Compound  Symmetry  Theory  Result  experiment
KEuSiS₄  P2₁, no. 4  B3LYP  net spin moment 0.86 μB per atom  -
barium  Im3̄m, no. 229  PBE  bulk modulus B 9 GPa  bulk modulus = 10.3 GPa (300 K)